First-principles data

compound, symmetry, case, method, result
monoclinic GeO₁₂Si₂Sn₃, P2, at 2.5 GPa, DFT-r2SCAN, lowest ω_opt(Γ) (< 0 if imaginary) 59.54 cm^-1; average high-frequency dielectric constant 3.235; static refractive index n(0) averaged over directions 1.799
orthorhombic BiSbSe₄, Cmmm, -, r2SCAN+rVV10, mean density of states in a window of roughly ±0.2 eV centred on EF 0.632 states/eV per atom